{"compound": "binding of C3H2O4²⁻ to [Ga(H2O)6]³⁺ in water to give [Ga(C3H2O4)(H2O)4]⁺ and 2 H2O", "system": "ligand, in any protonation state: malonate", "method": "r2SCAN-D4/SMD//B3LYP-D4 with 12 explicit outer waters", "remark": "the same calculation in ωB97M-V/SMD missed its lab check; the method's mean absolute error on like measurements is 1.9 log units", "log10 of the complex formation constant at 25 °C": 11.6}
{"compound": "gas-phase ion-pair formation e⁻ + GaCpMe2 → GaCpMe⁺ + CH3⁻ + e⁻", "method": "ωB97M-V//ωB97X-D3(BJ)", "remark": "not checked against measurements", "0 K thermochemical threshold energy [eV]": 8.39}
{"compound": "Al at the Σ11 (113)[1-10] symmetric tilt grain boundary of fcc Cu", "system": "one solute atom per 0.85 nm²", "method": "DFT (r2SCAN)", "remark": "not checked against measurements", "surface segregation energy from a substitutional site in bulk Cu, solute left at its as-cleaved site (negative if bound) [eV]": -0.07}
{"compound": "a-InGaZnO4 model prepared by cooling at 270 K/ps", "system": "O atom (neighbours Zn at 1.91 Å (which has 4 O), Zn at 1.95 Å (3 O), Zn at 2.05 Å (4 O), In at 2.23 Å (5 O); 2.68 Å from the defect) at an O vacancy (charge 0; the missing O was bonded to 2 In, 1 Ga and 1 Zn; nearest metals Ga at 1.6 Å, In at 1.9 Å, Zn at 2.0 Å, In at 2.3 Å and In at 3.6 Å)", "method": "r2SCAN with half a core hole", "remark": "such values missed their lab check; a learned potential made the glass", "ΔE_onset (O K-edge XAS, relative to the same atom without the defect) [eV]": -0.22, "O K-edge XAS centroid shift vs. the same atom in the defect-free structure [eV]": -0.15}
{"compound": "the gas-phase dissociation IrO2Cl⁻ → IrO2 + Cl⁻", "method": "ωB97M-V//ωB97X-D3(BJ)", "remark": "not checked against measurements", "0 K dissociation energy [eV]": 2.51}
{"compound": "Mo (molybdenum)", "space_group": "Im-3m", "system": "W substituting for Mo at a ⟨100⟩ edge dislocation, Burgers vector ⟨100⟩, line along ⟨011⟩, glide plane (011), one defect per 8.9 Å of line", "method": "r2SCAN on PBEsol geometries", "remark": "this method missed its lab check in other metals; only the best place tried, as it's hardly bound or is repelled", "defect–dislocation binding energy, positive for attraction [eV]": -0.01}
{"compound": "dissociation of adsorbed Al(C2H5)3Br into Al(C2H5)3* and Br* on Al-terminated Al3Ti(110)", "method": "harmonic transition-state theory on r2SCAN+rVV10//rev-vdW-DF2", "remark": "the same calculation in rev-vdW-DF2 missed its lab check on barriers; a reactant or product has no intact minimum", "decadic logarithm of the forward rate coefficient in s⁻¹ at 200 °C": 8.5, "decadic logarithm of the forward rate coefficient in s⁻¹ at 300 °C": 9.3, "decadic logarithm of the forward rate coefficient in s⁻¹ at 400 °C": 9.9}
{"compound": "aqueous-phase [Co(OH)2(H2O)4]+", "system": "octahedral, singlet", "method": "ωB97M-V/SMD//B3LYP-D4 with no outer waters", "highest occupied molecular orbital (HOMO) energy [eV]": -10.299, "E(LUMO) (may correspond to a diffuse state) [eV]": 0.057, "ΔE_solv (continuum model) [kJ mol⁻¹]": -339.8, "total dipole moment (COM origin) [D]": 2.47}
{"compound": "reaction 3 Ir(s) + SiH(CH3)3(g) → Ir3Si(s) + 1/2 C(s) + 5/2 CH4(g)", "method": "r2SCAN+rVV10//rev-vdW-DF2", "remark": "not checked against measurements", "reaction energy from total electronic energies [eV]": -1.91, "Gibbs free energy of reaction at 200 °C and 1 bar partial pressure of each gas [eV]": -2.64, "Gibbs free energy of reaction at 300 °C and 1 bar partial pressure of each gas [eV]": -2.79, "Gibbs free energy of reaction at 400 °C and 1 bar partial pressure of each gas [eV]": -2.94}
{"compound": "Si dangling bond back-bonded to two O atoms and one Si atom near the SiO2/Si0.75Ge0.25(110) interface (Si0.75Ge0.25 strained to Si)", "system": "1.4 Å into the amorphous SiO2 from interface 1, total charge +1, reaction: Si-H + H in a bond of the channel → bare Si + H2", "method": "hybrid DFT (HSE06)", "remark": "one path at one site in one model; this method missed its lab check", "energy of the reaction's starting state measured from an isolated uncharged dangling bond, H2 in vacuum and a hole at the Si0.75Ge0.25 valence-band top [eV]": -0.59, "energy of the transition state measured from the separated neutral dangling bond, H2 gas molecule and hole at the top of the Si0.75Ge0.25 valence band [eV]": 0.84, "energy of the reaction end point, taking the isolated charge-neutral dangling bond plus H2(g) plus a hole at the Si0.75Ge0.25 VBM as zero [eV]": -0.38}
{"compound": "triply charged cation [IrCl(H2O)5]³⁺ in water", "system": "octahedral, doublet", "method": "ωB97M-V/SMD//B3LYP-D4 with no outer waters", "highest occupied molecular orbital (HOMO) energy [eV]": -11.339, "E(LUMO) (may correspond to a diffuse state) [eV]": -4.148, "ΔE_solv (continuum model) [kJ mol⁻¹]": -2097.5, "total dipole moment (COM origin) [D]": 16.84}
{"compound": "step in which adsorbed Al(C2H5)2 and adsorbed TaCl5 react to give adsorbed Al(C2H5)2Cl and adsorbed TaCl4 on Al-terminated Al3Ta(110)", "method": "r2SCAN+rVV10//rev-vdW-DF2", "remark": "this method puts whole depositions too far uphill; the program warned about an electronic state", "surface reaction energy ΔE, each adsorbate in its own cell [eV]": -1.44}